Computed values

Te8 V1 W1 Zr2, isolated sheet | r2SCAN meta-GGA (remark: not the ground state) | WF 4.85 eV
Nb1 S8 Ta3, isolated sheet | DFT (PBEsol) | WF 6.02 eV